First-principles data

hexagonal germanium oxide, Mg<sub>Ge</sub> center, charge +1, spin 3/2, about C2 symmetry, nucleus: Ge with 4 O at 1.72 to 1.82 Å, 1.82 Å from the atom with the most spin, mean of 2 alike by r2SCAN on HSE06 geometries (remark: a lower, rearranged state exists; the ground state is unsure) -> C<sub>Q</sub>(⁷³Ge) -41.7 MHz, atomic spin population (Voronoi partitioning) -0.014 electrons